Simulation summary

According to HISS, a (11-20)-oriented Ta4Al2CN surface (P-3m1) (film thickness 4.5 Å) has a theoretical bandgap energy of 0.00 eV. According to DFT-HSE06, a (100)-oriented magnesium selenate surface (I-4) (film thickness 10.8 Å) has a theoretical bandgap energy of 5.43 eV. At the OFR2 level, CdGaAsSe (R3m) shows a theoretical bandgap energy of 0.40 eV. According to DFT-HSE06, a (001)-oriented Ba4In2O surface (I41/amd) (film thickness 15.2 Å) has a theoretical bandgap energy of 0.00 eV. At the DFT-HSE06 level, the (110) surface of TaWGe2Si2 (P4/mmm) (9.3 Å film) shows a theoretical bandgap energy of 0.00 eV. According to PBEsol+D3(BJ), B5P2AsBiSb (P1) has a theoretical bandgap energy of 0.72 eV. At the vdW-DF-C09 level, Zr2TiN (Immm) shows a theoretical bandgap energy of 0.00 eV. At the HSE06+D3(BJ) level, a two-dimensional (2D) nanosheet of Sn4SSe7 (Cm) (2 monolayers) shows a theoretical bandgap energy of 1.43 eV.